First-principles data

Al3B3N5P (P3m1)
functional: PBE+D3(BJ)
lattice constant a: 2.977 Å
lattice constant c: 18.57 Å
density: 2.498 g/cm³
mean distance to the nearest neighbour: 1.726 Å
shortest distance from N to its first shell of neighbours: 1.719 Å
longest distance from N to its first shell of neighbours: 1.719 Å

TiMoCN (P3m1), +1% strain applied along the [1-100] axis
functional: GGA-PBE
lattice constant a: 2.955 Å
lattice constant c: 11.04 Å
density: 6.799 g/cm³
mean distance to the nearest neighbour: 2.161 Å
shortest distance from Ti to its first shell of neighbours: 2.127 Å
longest distance from Ti to its first shell of neighbours: 2.242 Å

bcc Fe
functional: GGA-PBE
lattice constant a: 2.829 Å
density: 8.194 g/cm³
mean distance to the nearest neighbour: 2.450 Å
measured: a = 2.87 Å (298 K), density = 7.86 g/cm³ (pure)

Ga2AlB3N6 (R3), pressure: 3 GPa
functional: rev-vdW-DF2
lattice constant a: 4.902 Å
lattice constant c: 18.25 Å
density: 3.711 g/cm³
mean distance to the nearest neighbour: 1.559 Å
shortest distance from Ga to its first shell of neighbours: 1.780 Å
longest distance from Ga to its first shell of neighbours: 1.781 Å